DFT results

Formula	Space group	Theory	Result	experiment
AgSe	C2/m, #12	r2SCAN+D4	density 6.56 g/cm³; energy above competing phases 108 meV/atom; states at Fermi level 0.19 per eV per atom	-
stannic fluoride	I4/mmm, #139	r2SCAN+rVV10	density 5.11 g/cm³; energy above competing phases -539 meV/atom; cohesive energy 4.08 eV/atom	density 4.975 g/cm³, cohesive energy 3.69 eV per atom (heats of formation)
CaYPt2	Fm-3m	r2SCAN	density 10.36 g/cm³; cohesive energy 5.52 eV/atom; states at Fermi level 0.42 per eV per atom	-
BaGaO(BO$_{3}$)	C2/c, #15	r2SCAN	density 4.26 g/cm³; energy above competing phases -1 meV/atom; cohesive energy 5.88 eV/atom	-
AcBO$_{3}$	P2$_{1}$/m, #11	r2SCAN+rVV10	density 6.88 g/cm³; energy above competing phases 21 meV/atom; cohesive energy 7.13 eV/atom	-
Au$_{2}$TlP$_{2}$	Cmcm, #63	r2SCAN	density 10.33 g/cm³; energy above competing phases -59 meV/atom; cohesive energy 3.33 eV/atom; states at Fermi level 0.29 per eV per atom	-
YBi$_{2}$O$_{4}$I	P4/mmm, #123	r2SCAN+D4	density 7.92 g/cm³; energy above competing phases -63 meV/atom	-
AcScO$_{3}$	R-3c, #167	r2SCAN	density 7.67 g/cm³; energy above competing phases 7 meV/atom; cohesive energy 7.03 eV/atom	-
YPtAl	Pnma, #62	r2SCAN	density 8.78 g/cm³; energy above competing phases -71 meV/atom; cohesive energy 5.71 eV/atom; states at Fermi level 0.47 per eV per atom	-
Dy$_{2}$Pd$_{2}$Cd	P4/mbm, #127	r2SCAN	density 9.96 g/cm³; energy above competing phases -16 meV/atom; states at Fermi level 0.67 per eV per atom	-
CaAu	P21/m	PBE	density 7.64 g/cm³; energy above competing phases -42 meV/atom; cohesive energy 3.30 eV/atom; states at Fermi level 0.45 per eV per atom	-
defect chalcopyrite CdAl2Se4	I-4	r2SCAN+rVV10	density 4.48 g/cm³; energy above competing phases -23 meV/atom; cohesive energy 3.76 eV/atom	density 4.54 g/cm³ (tetragonal, chalcopyrite type, calculated from X-ray cell)
calcium bromide chloride	P4/nmm, #129	r2SCAN	density 2.78 g/cm³; energy above competing phases 247 meV/atom; cohesive energy 3.85 eV/atom	-
LaNiSn	Pnma, #62	r2SCAN	density 7.81 g/cm³; energy above competing phases 3 meV/atom; cohesive energy 4.60 eV/atom; states at Fermi level 0.68 per eV per atom	-
ordered K$_{0.4}$Na$_{1.6}$O	I4/m, #87	r2SCAN	density 2.46 g/cm³; energy above competing phases 38 meV/atom; cohesive energy 2.92 eV/atom	-
TaON	R-3m	r2SCAN+D4	density 9.92 g/cm³; energy above competing phases 392 meV/atom	-
NaCl-type plutonium monoarsenide	-	r2SCAN	density 10.00 g/cm³; energy above competing phases -177 meV/atom; cohesive energy 4.47 eV/atom; states at Fermi level 0.16 per eV per atom	density 10.39 g/cm³ (fcc)
K$_{2}$ThP$_{2}$	P-3m1, #164	r2SCAN	density 4.07 g/cm³; energy above competing phases 46 meV/atom; cohesive energy 3.79 eV/atom	-
PbTiO4	P-421m	r2SCAN	density 7.28 g/cm³; energy above competing phases 54 meV/atom; cohesive energy 5.24 eV/atom	-
Na$_{4}$MoO$_{5}$	P-1, #2	r2SCAN	density 3.74 g/cm³; energy above competing phases -88 meV/atom; cohesive energy 4.48 eV/atom	-
MgPtAu	Pnma, #62	r2SCAN	density 14.20 g/cm³; energy above competing phases 64 meV/atom; cohesive energy 4.19 eV/atom; states at Fermi level 0.33 per eV per atom	-
Ca$_{12}$MgO$_{13}$	R-3, #148	r2SCAN+rVV10	density 3.42 g/cm³; energy above competing phases 28 meV/atom; cohesive energy 5.75 eV/atom	-
Au$_{3}$InPb	P2$_{1}$/c, #14	r2SCAN	density 13.40 g/cm³; energy above competing phases 30 meV/atom; cohesive energy 3.23 eV/atom; states at Fermi level 0.35 per eV per atom	-
Rb$_{2}$SrBr$_{4}$	C2, #5	r2SCAN	density 3.85 g/cm³; energy above competing phases 24 meV/atom; cohesive energy 3.40 eV/atom	-
gallium antimonate	I4$_{1}$md, #109	r2SCAN	density 6.58 g/cm³; energy above competing phases -102 meV/atom; cohesive energy 4.59 eV/atom	GaSbO4 (tetragonal, P42/mnm): density 6.57 g/cm³
IrGaSn	R-3m, #166	r2SCAN	density 10.92 g/cm³; energy above competing phases 86 meV/atom; cohesive energy 4.72 eV/atom; states at Fermi level 0.49 per eV per atom	-
Hg$_{3}$MoO$_{6}$	R-3, #148	r2SCAN+rVV10	density 9.48 g/cm³; energy above competing phases 248 meV/atom; cohesive energy 3.43 eV/atom	-
ordered Ba$_{0.5}$Sr$_{0.5}$Pd	Fm-3m, #225	r2SCAN	density 6.66 g/cm³; energy above competing phases 99 meV/atom; cohesive energy 3.51 eV/atom; states at Fermi level 0.13 per eV per atom	-
Ba2(PO4)I	P21/c	BEEF-vdW	density 4.32 g/cm³	-
LuYO$_{2}$Br$_{2}$	Pmma, #51	r2SCAN	density 6.08 g/cm³; energy above competing phases 9 meV/atom; cohesive energy 5.98 eV/atom	-
HfSi$_{3}$	Cmmm, #65	r2SCAN	density 6.76 g/cm³; cohesive energy 5.40 eV/atom; states at Fermi level 0.207 per eV per atom	-
Sr$_{3}$Sn$_{4}$Se$_{7}$	P1, #1	r2SCAN+rVV10	density 5.28 g/cm³; energy above competing phases 38 meV/atom; cohesive energy 4.02 eV/atom	-